Simulation summary

Compound, Case, Theory, Remark, Result
Ru(C2H5)Cp(CO)2* → Ru(CH3CH)Cp(CO)2* + H* on Ru(0001) with 7.5 co-adsorbed CO per nm², lateral cell area: 1.59 nm², harmonic transition-state theory on RPBE//rev-vdW-DF2, "may be too fast, as any rise to the separated fragments isn't counted", "log₁₀ of the reaction probability per gas-surface collision at 300 °C, without blocking by the layer -24.8"
InGaZnO4 in the amorphous phase, "In atom (bonded to 5 O; 3.02 Å from the defect) at an O vacancy holding one H (charge -1; as H on metal; the missing O was bonded to 3 In; nearest metals In at 1.7 Å, In at 1.8 Å, In at 2.2 Å, Zn at 3.1 Å and In at 3.2 Å)", r²SCAN, "such values missed their lab check, which had only other elements; a learned potential made the glass; it may ionize in a larger cell; metals trap two of the electrons, and in HSE06 such forms are almost never as stable as charge +1", ¹¹⁵In quadrupolar coupling constant C_Q 313 MHz; electric field gradient asymmetry parameter 0.45
nitrogen vacancy near the Al2O3/Al0.25Ga0.75N(0001) interface, "Al0.25Ga0.75N (000-1) N-face against Al2O3, interface 2, 0.9 Å into Al0.25Ga0.75N, site bonded to 1 Al + 3 Ga", TASK, one site in one model; the defect moves or rebonds away from this site; includes a wider rearrangement of the stack; not converged with the cell's size; the same calculation in HSE06 missed its lab check, thermodynamic charge-state transition energy (+3/+1) from the valence band top of Al0.25Ga0.75N 0.47 eV
extra cobalt atom in H-free silicon oxycarbide glass containing 9% C, "q = 0, average of the lowest-energy sites of the cells", HSE06 on r²SCAN geometries, not checked against measurements; the glass is a bond-switching model, solution energy (atomic Co reference) -1.69 eV
interstitial H near the interface of HfO2/SiO2 on Si(110), "1.2 Å into the Si from interface 1, the upper (110) face of Si against SiO2, bonded to 1 O at charge +1, bonded to 1 Si at charge -1", r²SCAN, one site in one model; its depth differs with its charge; the same calculation in HSE06 missed its lab check, effective Hubbard correlation energy U of the defect at charge 0 0.12 eV
orthorhombic Hf0.5Zr0.5O2(100)/amorphous SiO2 stack, "O atom (bonded to 1 Si at 1.62 Å, 1 Hf at 2.07 Å and 1 Zr at 2.45 Å; 3.1 Å from the defect's centre; 0.1 Å into the orthorhombic Hf0.5Zr0.5O2 from the interface) at an O vacancy with added F (charge -1; 0.7 Å into the orthorhombic Hf0.5Zr0.5O2 from the interface) in a stack", HSE06 ΔSCF, atoms' shifts narrowly missed their lab check; one small model of the interface; the alloy is an ordered stand-in, O 1s XPS shift relative to the mean line of pristine orthorhombic Hf0.5Zr0.5O2 -0.05 eV
an O vacancy holding one H in amorphous In-Ga oxide (In:Ga = 2:1), mean over sites, HISS + transition-state theory with r²SCAN prefactors, a learned potential made the glass; not checked against measurements; in r2SCAN it would probably ionise first at some sites, "log10 of the hop rate (s⁻¹) for the lowest-barrier jump of metal-bound H to form a hydroxyl, charge state +1, 100 °C -4.9; log10 of the hop rate (s⁻¹) for the lowest-barrier jump of metal-bound H to form a hydroxyl, charge state +1, 250 °C 0.2; log10 of the hop rate (s⁻¹) for the lowest-barrier jump of metal-bound H to form a hydroxyl, charge state +1, 400 °C 3.2"
decomposition of adsorbed cyclo[C(CO)CHCHCHCH] to adsorbed cyclo[CCHCHCHCH] and adsorbed CO on Rh(100), -, r²SCAN+rVV10//rev-vdW-DF2, the same calculation in rev-vdW-DF2 missed its lab check, "forward barrier Ea,fwd, referenced to the adsorbed reactant 0.79 eV; Ea,app (from the gas-phase reactant) -3.63 eV"
Q³ α-cristobalite SiO2(101) surface (4.9 SiOH nm⁻²), "band of the antisymmetric Si-C stretch of CH3 bonded to Si (mixed with the rock of CH3 bonded to Si; 2 modes per cell) at the reacting site before the step O-SiMe3* + AlCl3 → O-AlCl2* + SiMe3Cl (earlier: SiMe3(NMe2) binds at O-H and loses NMe2 as HNMe2), A_cell = 1.6 nm²", rev-vdW-DF2, "not checked against measurements; less sure, as it couples to atoms that were held", infrared intensity per cell for polarization perpendicular to the surface 1.3 km/mol
"F adsorbed on clean HfN(100), coverage 9.8 nm⁻²", A = 0.81 nm² per surface cell, r²SCAN+rVV10, "a rebuilt layer, which a real surface needn't reach; r2SCAN+rVV10's magnetism here may be an artefact", "Q_Bader (mean, before modification) of surface Hf that ends up bonded to 1 added F 2.04 e; mean Bader charge of surface Hf bonded to 1 added F, after modification 2.42 e; average initial length of the Hf–N back bonds left unbroken by the modification, for surface Hf atoms that bond to 1 added F 2.238 angstrom; mean interatomic distance along intact Hf–N back bonds in the modified surface, for surface Hf binding 1 added F 2.258 angstrom"
"aqueous cleavage of the Ge-Si bond of Ge(OH)-Si at a corner of a ten-atom cage cut from silicon and capped with H, as on a (111) face, with Si elsewhere (a cluster model of SiGe) by HF2⁻", "adduct-free direct pathway, 1 M etchant, 3 added explicit waters", PBE0-D3(BJ)/SMD//B3LYP-D4, this method missed its lab check; a lower path may exist; ωB97M-V's barriers for Ge and SiGe are far above those from measured etch rates, "overall free-energy barrier ΔG‡ (25 °C, largest climb from the reactants or any earlier minimum) 150.2 kJ mol⁻¹; log10 k (Eyring, per bond, k in s⁻¹, 25 °C, 1 M etchant) -13.5"
zinc blende ZnTe, Sc_Zn defect, r²SCAN+rVV10 with HSE06 band edges + a polaron self-interaction correction, a charge may not be stable; such peaks were too low in GaN; this method missed its lab check on levels, photoluminescence peak energy for radiative recombination of a valence-band hole with the defect in charge state 0 1.54 eV